{"formula": "Pd3Bi2Se", "sg": "C2/c", "xc": "DFT-r2SCAN", "formation energy [eV/atom]": -0.24}
{"formula": "SnPt4Pd4", "sg": "I4/mmm", "xc": "DFT-r2SCAN", "formation energy [eV/atom]": -0.24}